* Si3CGe2 (P3m1), Sb_Ge (site 1 of 2), sublattice concentration 1/8: DFT (PBEsol) DOS within ~0.4 eV of EF 0.178 states/eV per atom
* HfZrS2Se2 (P-3m1), Vac_S^0, 24-site supercell: r2SCAN+D3(BJ) mean outward NN displacement Δr around the defect 0.082 Å, largest host-atom relaxation distance 0.082 Å
* NaInSe2 (R-3m), As_Se, sublattice concentration 1/14: SevenNet-l3i5 (machine-learned potential) substitution energy E_sub 1.45 eV
* carborundum (P3m1), B_C (site 4 of 5), sublattice concentration 1/20: DFT (PBEsol) a 3.087 Å, c lattice constant 12.68 Å, average nearest-neighbor distance at the 4-coordinate dopant site 1.946 Å, ΔV/V (per-atom volumes) 1.083 %
* MoSeTe (P-3m1), ultrathin sheet, 1-layer slab: DFT-LDA calculated smallest direct gap 1.453 eV
* Ba2CuO3 (Immm): DFT (PBEsol) a 3.802 Å, b 4.102 Å, c lattice constant 12.99 Å, volumetric mass density 6.328 g/cc, average nearest-neighbor distance 2.192 Å, shortest interatomic distance 1.913 Å
* TiO2 (P3121), N substituting for O, 1 in 18: DFT-LDA (remark: doubtful: it includes the strain energy of another functional's geometry) substitution energy E_sub 5.35 eV
* Pd4Se(001) (P-421c), 11.3 Å thin film: r2SCAN meta-GGA (remark: doubtful: it includes the strain energy of another functional's geometry) surface energy per unit area 1.24 J/m2
* Al2PAs (Cm): r2SCAN meta-GGA heat of formation -0.68 eV atom⁻¹
* ZrMo3Te8 (Pm), In_Mo (site 2 of 3), sublattice concentration 1/6: r2SCAN meta-GGA DOS within ~0.4 eV of EF 0.570 states/eV per atom
* SiS2 (P21/c), sheet, 2 layers: DFT-LDA valence band maximum below the vacuum level 6.62 eV
* scandium sesquitelluride, As_Te (6-fold site) in a sheet, 8.33% As substitution: PW91 (remark: doubtful: the moment doesn't fit the electron count, so bands are partly filled on this k-mesh) M_tot per cell 0.546 Bohr magnetons, maximum site-projected spin moment 0.054 Bohr magnetons
* B3AlN4 (P3m1), (11-20) surface, 4.0 Å film: DFT (PBEsol) average nearest-neighbor distance 1.523 Å, slab thickness between the outermost nuclei 3.158 Å, shortest interatomic distance 1.423 Å
* 3R-calcium digermanide: r2SCAN meta-GGA a 3.975 Å, c lattice constant 15.73 Å, volumetric mass density 4.289 g/cc, average nearest-neighbor distance 2.726 Å, average distance from Ge to its 3 nearest neighbors 2.543 Å
* GaNO4(100) (I-4), 9.1 Å thin film: r2SCAN meta-GGA (remark: doubtful: it includes the strain energy of another functional's geometry) surface energy per unit area -0.46 J/m2
* zinc-blende InSb (F-43m), (110) surface, 11.5 Å film: DFT-LDA calculated smallest direct gap 0.606 eV [measured: bulk InSb (cubic, F-43m): band gap 0.18 eV (300 K)]
* zinc-blende cadmium monosulfide(110) (F-43m), 18.5 Å thin film: DFT (PBEsol) average nearest-neighbor distance 2.494 Å, slab thickness between the outermost nuclei 16.79 Å, shortest interatomic distance 2.446 Å
* MgZnO2 (P3m1), Li_i^0, +1.5% biaxial (0001) strain, 36-atom supercell, elemental reference states: DFT (PBEsol) (remark: doubtful: it includes the strain energy of another functional's geometry) defect formation energy 0.71 eV
* Si6C5Ge (P1), Si_C^0 (site 4 of 5), 24-site supercell: DFT (PBEsol) DOS within ~0.4 eV of EF 0.104 states/eV per atom
* PtSeTe (P3m1): DFT (PBE) average volume per atom 23.5 Å³ per atom
* NiClI (R3m), ultrathin sheet, 1-layer slab: DFT-LDA heat of formation -0.48 eV atom⁻¹
* aluminium orthophosphate (I-4): DFT-LDA reciprocal of the direction-averaged inverse hole effective mass 3.718 m_0
* HfZrCN(100) (Pmn21), 6.4 Å thin film: DFT (PBE) vacuum work function 3.55 eV
* Ti3CN2 (C2/m): DFT (PBEsol) a 5.179 Å, b 8.992 Å, c lattice constant 2.993 Å
* HgIn2Te4 (I-42m): PET-OMAD-S (machine-learned potential) GH 14.14 GPa, Young's modulus E in the Hill approximation 36.25 GPa, elastic stiffness coefficient c11 39.48 GPa, elastic stiffness coefficient c12 24.65 GPa, elastic stiffness coefficient c13 20.41 GPa, elastic stiffness coefficient c33 39.05 GPa [measured: C11 43.1 GPa (defect stannite, single crystal, 77 K or room temperature, ultrasonic pulse superposition), C12 25.4 GPa (defect stannite, single crystal, 77 K, ultrasonic), C13 21.8 GPa (defect stannite, single crystal, 77 K or room temperature, ultrasonic pulse superposition), C33 44.7 GPa (defect stannite, single crystal, 77 K, ultrasonic)]
* wurtzite aluminum monophosphide (P63mc), O_P, sublattice concentration 1/18: RPBE (remark: doubtful) M_tot per cell 0.272 Bohr magnetons, maximum site-projected spin moment 0.030 Bohr magnetons
* SnSi4C5 (Cm), B_C (site 3 of 5), sublattice concentration 1/15: DFT (PBEsol) (remark: doubtful) M_tot per cell 0.333 Bohr magnetons, maximum site-projected spin moment 0.050 Bohr magnetons
* CsSbF6 (R-3), (11-20) surface, 3.8 Å film: DFT-LDA surface energy per unit area 0.16 J/m2
* rock-salt hafnium(IV) carbide(001), 20.7 Å thin film: DFT (PBEsol) vacuum work function 4.15 eV [measured: HfC (Fm-3m): work function 3.4 eV]
* FePtSi2 (P21), (001) surface, 4.7 Å film: revPBE (remark: doubtful) valence band maximum below the vacuum level 4.88 eV
* Sc2BiO4Br, (101) thin film, slab thickness of about 7 Å, indexed in the ordered cell, O atoms nearest the surface replaced with S: HSEsol calculated smallest direct gap 4.162 eV
* Ti2Mo2CN (I-4m2), Vac_Ti^0, 30-site supercell: DFT (PBE) DOS within ~0.4 eV of EF 0.627 states/eV per atom